Calculated properties

Our DFT code (r²SCAN) gives the Al$_4$AsSb$_3$-on-Ga$_3$InAs$_4$ stack (Ga$_3$InAs$_4$ strain +1%, cation-first sequence) (remark: positive if it keeps its carrier in the second material) a conduction-band discontinuity ΔE$_C$ of 0.794 eV. VASP (LAK) gives the Ga$_3$InPAs$_3$-on-GaAs stack (GaAs strain −0.5%, cation-first sequence) (remark: positive if it keeps its carrier in the second material) a conduction-band discontinuity ΔE$_C$ of -0.149 eV.